Computed values

ordered Sc0.75Ga0.25N (P-43m) | LDA (VWN) (remark: doubtful: it includes the strain energy of another functional's geometry) | enthalpy of mixing ΔH_mix from the F-43m end members ScN and GaN: 69.83 meV atom⁻¹